Computed values

## Zn2SnO4 (P4122) with H replacing 3.12% of the O atoms, i.e. 1.5×10²¹ H atoms per cm³, neutral dopants in a periodic supercell, site with 3 Zn and 1 Sn neighbours, lattice fixed at the undoped host's r2SCAN values, site symmetry 1, without spin-orbit coupling
LAK on r2SCAN geometries results
remark: the same calculation in HSE06 missed its lab check
optical (conductivity) effective mass of electrons: 0.563 m₀
ħω_p: 1.94 eV

## MgZnO2 (Pmc21) with 6.25% of the O sites occupied by H (2.6×10²¹ cm⁻³), ordered alloy, periodic array of neutral dopants, site beside 2 Mg and 2 Zn, at the undoped r2SCAN lattice, site symmetry m, no spin-orbit coupling
DFT (r2SCAN) results
remark: the same calculation in HSE06 missed its lab check; another form is close in energy, and other methods may prefer it
optical (conductivity) effective mass of electrons: 0.717 m₀
ħω_p: 2.26 eV

## cubic BN (F-43m) with a 3.12% Se fraction on the N sublattice (2.7×10²¹ cm⁻³), periodically repeated neutral dopants, lattice constants fixed at the undoped r2SCAN values, no SOC
TASK on r2SCAN geometries results
remark: the same calculation in HSE06 missed its lab check
optical (conductivity) effective mass of electrons: 0.426 m₀
ħω_p: 2.93 eV

## Zn2SnO4 (P4122) with Sb replacing 6.25% of the Zn atoms, i.e. 1.5×10²¹ Sb atoms per cm³, uncharged dopants in a regular array, each next to 4 oxygen atoms, r2SCAN lattice as before doping, point symmetry 2 at the dopant, SOC ignored
TASK on r2SCAN geometries results
remark: the same calculation in HSE06 missed its lab check
optical (conductivity) effective mass of electrons: 0.556 m₀
ħω_p: 1.96 eV

## cubic BN (F-43m) with a 6.25% Ge fraction on the B sublattice (5.3×10²¹ cm⁻³), periodically repeated neutral dopants, lattice constants fixed at the undoped r2SCAN values, no SOC
TASK on r2SCAN geometries results
remark: the same calculation in HSE06 missed its lab check
optical (conductivity) effective mass of electrons: 0.454 m₀
ħω_p: 4.02 eV

## α-Ga2O3 (R-3c) containing 1.3×10²¹ cm⁻³ substitutional H on O sites (2.08% site fraction), periodically repeated neutral dopants, lattice constants fixed at the undoped r2SCAN values, no SOC
TASK on r2SCAN geometries results
remark: the same calculation in HSE06 missed its lab check; the mass is rough, as the band is strongly mixed
optical (conductivity) effective mass of electrons: 0.795 m₀
ħω_p: 1.50 eV

## wurtzite CdSe (P6₃mc) in which 2.78% of the Cd sites hold In, a dopant density of 4.9×10²⁰ cm⁻³, periodic dopant array, charge state q = 0, cell fixed to the undoped r2SCAN+rVV10 lattice, no SOC
TASK on r2SCAN geometries results
remark: the same calculation in HSE06 missed its lab check; the mass is rough, as the band is strongly mixed
optical (conductivity) effective mass of electrons: 0.402 m₀
ħω_p: 1.29 eV